DFT results

PET-OMAD-S (machine-learned potential) run on SrCaCu2Sb2 (space group P-3m1), Pb substituting for Cu, 1 in 8 finished: energy of substitution = 1.39 eV
DFT-PBEsol run on W3Mo4 (space group R3m), Cr substituting for W (next to 4 Mo and 4 W), 1 in 12 finished: energy of substitution = 0.33 eV
PET-MAD-S 1.6+D3(BJ) (machine-learned potential) run on 1T-SnSe2, As incorporated on the Se sublattice (As_Se), site fraction 1/18 (remark: doubtful: it relaxed to a cell whose proportions differ from the given one's by over 8%) finished: energy of substitution = 1.73 eV
DFT-PBEsol run on Li4NaF5 (space group I4/mmm), Cd incorporated on the Li sublattice (Cd_Li) (site 1 of 2), site fraction 1/20 finished: energy of substitution = 5.45 eV
r2SCAN+SOC run on AuZnGa (space group P31m), Cu substituting for Au (next to 6 Ga and 3 Zn), 1 in 9 (remark: doubtful: it includes the strain energy of another functional's geometry) finished: energy of substitution = 0.27 eV
SCAN run on spinel CdCr2O4 (space group Fd-3m), Ga substituting for Cd, 1 in 4 (remark: doubtful: it includes the strain energy of another functional's geometry) finished: energy of substitution = 0.36 eV
DFT-PBE run on Sc2InN3 (space group I4/mmm), C incorporated on the N sublattice (C_N) (next to 4 In and 2 Sc), site fraction 1/15 (remark: doubtful) finished: energy of substitution = 3.17 eV
DFT (r2SCAN) run on WMoS2Se2 (space group P-6m2), Ta incorporated on the W sublattice (Ta_W), site fraction 1/4 (remark: doubtful: it includes the strain energy of another functional's geometry) finished: energy of substitution = -0.58 eV
LAK run on ScGaN2 (space group R-3m), Mg substituting for Ga, 1 in 7 (remark: doubtful: it includes the strain energy of another functional's geometry) finished: energy of substitution = -0.37 eV
MACE-MPA-0 (machine-learned potential) run on TaMoS2Se2 (space group P3m1), Bi incorporated on the Se sublattice (Bi_Se) (next to 3 Mo), site fraction 1/8 (remark: doubtful: it includes the strain energy of another functional's geometry) finished: energy of substitution = 1.62 eV
WC run on TaW3Si8 (space group Fmmm), Al substituting for Si (next to 5 Si and 5 W), 1 in 16 (remark: doubtful: it includes the strain energy of another functional's geometry) finished: energy of substitution = 0.32 eV
DFT-PBEsol run on HfW2TiO8 (space group Cmmm), N incorporated on the O sublattice (N_O) (next to 1 Hf and 2 W), site fraction 1/16 finished: energy of substitution = 2.96 eV
DFT-PBEsol run on PdCoSi4 (space group P4/mmm), Cu substituting for Pd, 1 in 4 finished: energy of substitution = 1.31 eV
PBE+D3(BJ) run on Ga4Al4As3Sb5 (space group P1), Te incorporated on the Sb sublattice (Te_Sb) (site 5 of 5), site fraction 1/10 (remark: doubtful: it includes the strain energy of another functional's geometry) finished: energy of substitution = 0.03 eV
DFT-PBEsol run on Ru2Pt (space group R32), Au incorporated on the Ru sublattice (Au_Ru) (next to 6 Pt and 6 Ru), site fraction 1/16 finished: energy of substitution = 1.30 eV
DFT (r2SCAN) run on B20 AuBe, Ag incorporated on the Au sublattice (Ag_Au), site fraction 1/16 (remark: doubtful) finished: energy of substitution = 0.56 eV
r2SCAN+rVV10 run on Bi4Sb2Te9 (space group P-1), Sc substituting for Sb, 1 in 4 finished: energy of substitution = -3.19 eV
DFT-PBEsol run on chalcopyrite ZnSnP2 (space group I-42d), Bi substituting for Sn, 1 in 8 finished: energy of substitution = 1.37 eV
DFT-PBEsol run on Cu2ZnSnS4 (space group I-42m), Sb substituting for Zn, 1 in 4 finished: energy of substitution = 2.78 eV
RPBE run on normal spinel NiAl2O4, Sb incorporated on the Ni sublattice (Sb_Ni), site fraction 1/4 (remark: doubtful: it includes the strain energy of another functional's geometry) finished: energy of substitution = 1.61 eV
PBE+D3(BJ) run on InGa3Te4 (space group P3m1), Cd incorporated on the In sublattice (Cd_In), site fraction 1/4 finished: energy of substitution = 0.55 eV
DFT-PBE run on cubic Cu3N, C incorporated on the N sublattice (C_N), site fraction 1/8 (remark: doubtful: it includes the strain energy of another functional's geometry) finished: energy of substitution = 1.29 eV
DFT-PBE run on Sc2AlN3 (space group P-3m1), Zn substituting for Al, 1 in 4 (remark: doubtful: it includes the strain energy of another functional's geometry) finished: energy of substitution = 3.55 eV
DFT-PBE run on Pd4Al3Ge (space group R3), Sb incorporated on the Ge sublattice (Sb_Ge), site fraction 1/4 (remark: doubtful: it includes the strain energy of another functional's geometry) finished: energy of substitution = 1.11 eV